At the r2SCAN level, MnCoGa (space group I4mm) (species: O2) shows an energy liberated on incorporation of O2 of 6.88 eV per molecule and a first-step gravimetric O2 capacity of 6.5 %.